Sr₃Yb₂As₃(0001) slab in P6₃/mcm, hexagonal by r²SCAN (remark: on (0001), N next to Yb, H to As, Sr and Yb) => DFT-r2SCAN reaction barrier for NH₃ dissociation from the adsorbed molecular precursor 0.90 eV, TS energy for NH₃ bond scission calculated with the r2SCAN meta-GGA -0.02 eV
NiAs-type TiSb(101̄0) slab by r²SCAN (remark: on (10−10), next to Ti) => DFT-r2SCAN reaction barrier for NH₃ dissociation from the adsorbed molecular precursor 0.77 eV, TS energy for NH₃ bond scission calculated with the r2SCAN meta-GGA -0.46 eV, EFS(NH₃ dissociation, adjacent fragments, r²SCAN) -1.27 eV